| Formula | Symmetry | Functional | Remark | Enthalpy of mixing ΔH_mix from the R-3m end members NaBiTe2 and NaSbTe2 [meV/atom] |
|---|---|---|---|---|
| Bi2Na3SbTe6 | #12 | PBE0 | doubtful: it includes the strain energy of another functional's geometry | 0.618 |